First-principles data

When zirconium disilicide (ZrSi2) (Cmcm) (at 15 GPa) is calculated with DFT (r2SCAN), the density of states within about 0.2 eV of the Fermi level is 0.172 states/eV per atom.
We ran BLYP on W2GaC (P63/mmc) and found that its density of states within about 0.2 eV of the Fermi level is 0.581 states/eV per atom.